{"compound": "monoclinic HfO2", "space_group": "P21/c", "system": "La on Hf's site next to Mg on Hf's site", "method": "HSE06", "remark": "the host may rearrange around La_Hf–Mg_Hf(0)", "net spin moment at charge 0 [μB]": 1}